## H-covered Si(110), band of the bend of SiH bonded to Ge and two Si (2 modes per cell) at the reacting site after the step H* + H* → H2(g) (at two bonded surface atoms (Ge-H and Ge-H)), 1.3 nm² cell
DFT-PBEsol results
remark: not checked against measurements; the product may have lower forms
per-cell infrared absorption intensity for light polarized normal to the surface: 0.9 km/mol

## α-cristobalite SiO2(101) with 4.9 single silanols per nm², band of the Si-O stretch of OH bonded to Si (mixed with the motion of the slab's own bonds; one mode per cell) at the reacting site after the step O-H* + Hf(OMe)4 → O-Hf(OMe)3* + MeOH, 1.6 nm² cell
r2SCAN+rVV10 results
remark: not checked against measurements; the product may have lower forms
per-cell infrared absorption intensity for light polarized normal to the surface: 35 km/mol